Simulation summary

1. In3GaSe3S, sheet: vdW-DF2 (remark: doubtful) valence band maximum below the vacuum level 6.01 eV
2. 3R-MoSSe: GFN1-xTB (tight binding) (remark: doubtful: it relaxed to a cell whose proportions differ from the given one's by over 8%) mean atomic volume 18.8 Å^3/atom
3. LuInTa₂O₈ in P2, monoclinic, (001) plane strained biaxially by -1.5%: DFT-r2SCAN maximum first-shell bond length around oxygen 2.150 Å, relative change in the (001) interplanar spacing 1.231 %
4. KBiZr₂O₆ in Amm2, orthorhombic: DFT-PBEsol mean atomic volume 14.3 Å^3/atom